First-principles data

## bare β-Mo2N(001), recoil ejection of Mo from the surface, Mo recoil perpendicular to and away from the surface, site 0.43 Å below the outermost atom, 2 Mo–N surface bonds, cell area 1.44 nm², 0 K
PBEsol on r2SCAN geometries results
remark: not checked against measurements
frozen-atom removal energy (to take neutral Mo far away with every atom frozen): 9.34 eV

## Ga1 P1 in F-43m, No. 216, recoiling Ga atom, PKA bonded to 4 P, 144-atom supercell, 0 K, recoil along [1 1 0.17], 28° from the direction to a bonded neighbor, impact parameter 0.5 Å relative to the Ga atom 3.8 Å ahead
r2SCAN molecular dynamics results
remark: not checked against measurements; the atoms were still rearranging at a trajectory's end; from the kinematics of one head-on collision with a free atom
minimum Xe ion energy to give the threshold recoil (for any lasting damage): 37.7 eV
minimum electron energy to give the threshold recoil (for any lasting damage): 660 keV

## GaN(0001), with three F for every four top Ga atoms, reaction Ga* + F* + HNMe2(g) → Ga(NMe2)* + HF(g) at a top Ga atom (originally bonded to 3 N and 3 F), 1.40 nm² cell
rev-vdW-DF2//r2SCAN+rVV10 results
remark: not checked against measurements; the polar slab has an unscreened field
reaction energy of the ligand's uptake: -0.09 eV

## α-cristobalite SiO2(101) with 4.9 single silanols per nm², reaction O-Zr(NEtMe)(OH)2* + H2O → O-Zr(OH)3* + HNEtMe (co-reactant's ligand exchange; following O-H* + Zr(NEtMe)4 → O-Zr(NEtMe)3* + HNEtMe and then O-Zr(NEtMe)3* + H2O → O-Zr(NEtMe)2(OH)* + HNEtMe and then O-Zr(NEtMe)2(OH)* + H2O → O-Zr(NEtMe)(OH)2* + HNEtMe; the grafted Zr is bonded to one O and one OH of the surface), 1.63 nm² cell
transition-state theory on HSE06-D3(BJ)//r2SCAN+rVV10 results
remark: r2SCAN+rVV10 missed its lab check on barriers
log10 of the rate constant of crossing the barrier in s⁻¹ (from the adsorbed state, 100 °C): 10.9
log10 of the rate constant of crossing the barrier in s⁻¹ (from the adsorbed state, 200 °C): 11.1
log10 of the rate constant of crossing the barrier in s⁻¹ (from the adsorbed state, 300 °C): 11.2
log10 of the rate constant of crossing the barrier in s⁻¹ (from the adsorbed state, 400 °C): 11.3

## rutile-phase TiO<sub>2</sub> containing 1 P in place of Ti and 1 N in place of O per 16 formula units, lowest-energy config. found, stress = 0, SG Cm, ideal rutile axes, a ≤ b
DFT (LDA) results
remark: the same calculation in r2SCAN+rVV10 missed its lab check; the rutile cell is partly reconstructed; the rutile cell can't hold a distortion that may lower it; the cell is polar, so this may be a frozen ferroelectric's response; undoped rutile TiO2 comes out much too soft
soft-mode frequency along a: 160 cm-1
soft-mode frequency along b: 139 cm-1
soft-mode frequency along c: 91 cm-1
soft-mode share of the ionic permittivity along a: 0.13
soft-mode share of the ionic permittivity along b: 0.14
soft-mode share of the ionic permittivity along c: 0.22

## reaction Al(CH3CH(CH2)CH3)3* → Al(CH3CH(CH2)CH3)2* + CH3CH(CH2)CH3* on Al/Ni-terminated NiAl(110) precovered with 3.0 (EtCp) per nm², 1.64 nm² surface supercell
harmonic transition-state theory on optB88-vdW//rev-vdW-DF2 results
remark: the same calculation in rev-vdW-DF2 missed its lab check on clean surfaces' barriers; only an estimate, as no saddle converged; may be too fast, as any rise to the separated fragments isn't counted
log10 of the forward rate constant in s⁻¹ (200 °C): -18.2
log10 of the forward rate constant in s⁻¹ (300 °C): -13.1
log10 of the forward rate constant in s⁻¹ (400 °C): -9.5
log10 of the reaction probability per collision from the gas (300 °C, if the layer doesn't block it): -21.7

## RuCl2(CO)3 adsorbed on the Ru(0001) surface precovered with 23.6 × 10^14 B atoms/cm², simulation cell of 1.02 nm² in the surface plane
optB88-vdW//rev-vdW-DF2 results
remark: the same calculation in rev-vdW-DF2 missed its lab check on clean surfaces; the surface itself rearranges; an adsorbed state may be short-lived; it may split as it lands; the layer has a lower arrangement that the search missed; the search may have missed a lower arrangement of the layer
change in adsorption energy from the clean surface (positive if weaker): 2.14 eV

## amorphous mixed oxide of indium, gallium and zinc in the atomic proportions 5:1:6, H atom (neighbours Zn at 1.66 Å (which has 3 O), Zn at 1.74 Å (3 O); nearest O at 2.64 and 2.93 Å) at an O vacancy holding two H (charge +2; as one H on metal and a hydroxyl; the missing O was bonded to 1 In and 2 Zn; nearest metals Zn at 1.9 Å, Zn at 2.0 Å, In at 2.2 Å, Zn at 2.7 Å and Zn at 3.1 Å)
HSE06 on r2SCAN geometries results
remark: such values missed their lab check, which had only other elements; a learned potential made the glass
quadrupole coupling C_Q of ²H: 0.070 MHz
field-gradient asymmetry η: 0.30

## a-Ga-Zn-O (cation ratio Ga:Zn = 1:2), O vacancy (charge +1; the missing O was bonded to 2 Ga and 1 Zn; nearest metals Zn at 1.4 Å, Ga at 2.1 Å, Ga at 2.5 Å, Ga at 2.7 Å and Ga at 3.3 Å)
LAK on r2SCAN geometries results
remark: not checked against measurements; a learned potential made the glass; this form is never the stable one in HSE06
standard deviation of the whole ESR pattern from In, Ga and H hyperfine splittings: 78.3 mT
standard deviation of the whole ESR pattern from In, Ga and H hyperfine splittings (without the nucleus that adds most): 1.7 mT
participation ratio of the spin (as a share of a cell of about 160 atoms): 0.043

## (100) HfF<sub>4</sub>, reaction Hf* + 4 F* + 3 H2O(g) → Hf vacancy + HfF(OH)3(g) + 3 HF(g) at a top Hf atom (originally bonded to 6 F), surface unit cell of 1.52 nm²
HSE06-D3(BJ)//r2SCAN+rVV10 results
remark: r2SCAN+rVV10 missed its lab check on which materials etch
overall reaction energy per atom removed: 4.74 eV

## V on Nb's site in amorphous Ni60Nb40, mean over sites
DFT-r2SCAN results
remark: not checked against measurements; a learned potential made the glass; only 2 sites gave a value; sites were chosen for an easy hop of the host's atom
binding energy to a neighbouring Nb vacancy (positive if they attract): -0.14 eV
barrier to hop into a neighbouring Nb vacancy: 0.75 eV

## amorphous In-Zn oxide (In:Zn = 2:1), Zn atom (bonded to 3 O at 1.89 to 1.94 Å), defect-free, quenched sample 3
LAK on r2SCAN geometries results
remark: such values missed their lab check; a learned potential made the glass
quadrupole coupling C_Q of ⁶⁷Zn: 52.0 MHz

## HfS<sub>2</sub>, P-3m1 phase, with 11.1% of Hf replaced by Ta (1.7 × 10^21 cm^-3), layered bulk, periodic dopants (q = 0), undoped r2SCAN+rVV10 cell, w/o SOC
HSE06 on r2SCAN+rVV10 geometries results
remark: not checked against measurements; unreliable, as the coarse k-mesh may polarize the carriers falsely; its carriers are neither clearly free nor bound
magnetic moment per dopant: 1 μB
magnetic moment on Ta: 0.41 μB
magnetic moment on Ta's neighbors: -0.01 μB

## a Si dangling bond (backed by three N) with added F near the interface of Si3N4 on the polar faces of GaN, 1.0 Å into the amorphous Si3N4 from interface 2, the N face, (000-1), of GaN against Si3N4
DFT-r2SCAN results
remark: one site in one model; one charge is only metastable; the glass itself may hold the carrier; a lower structure may be missing; the carrier is trapped on other atoms nearby; the same calculation in HSE06 missed its lab check
transition level above valence band of GaN (+1/0): 0.23 eV

## amorphous mixed oxide of indium, gallium and zinc in the atomic proportions 1:1:4, O atom (bonded to 1 In, 1 Ga and 2 Zn; 3.02 Å from the defect) at an O vacancy with one H 2.1 Å away (charge -1; as H on metal; the missing O was bonded to 1 Ga and 2 Zn; the metals nearest to the vacant site are Ga at 1.5 Å, Zn at 1.6 Å, Zn at 1.9 Å, Ga at 3.3 Å and Zn at 3.4 Å)
DFT-r2SCAN results
remark: such values missed their lab check; a learned potential made the glass; it may ionize in a larger cell; metals trap two of the electrons, and in HSE06 such forms are almost never as stable as charge +1
quadrupole coupling C_Q of ¹⁷O: -1.90 MHz
field-gradient asymmetry η: 0.67

## V_Al near the interface of coherently strained Al<sub>0.25</sub>Ga<sub>0.75</sub>N on GaN(0001), d = 6.1 Å into Al<sub>0.25</sub>Ga<sub>0.75</sub>N from interface 2, (000-1) N-face of GaN abutting Al<sub>0.25</sub>Ga<sub>0.75</sub>N, NN: 4 N
TASK results
remark: one site in one model; shallow levels aren't counted; the defect moves or rebonds away from this site
stable charge with the Fermi level at the VBM of GaN: 3 e
stable charge with the Fermi level at the CBM of GaN: -3 e